{"compound": "Ge₃Se₂Te", "space_group": "Pnma, #62", "method": "r2SCAN+rVV10", "ρ [g/cc]": 5.51, "signed distance to the hull of all other phases (positive above) [meV atom⁻¹]": 52, "cohesive energy [eV atom⁻¹]": 3.48}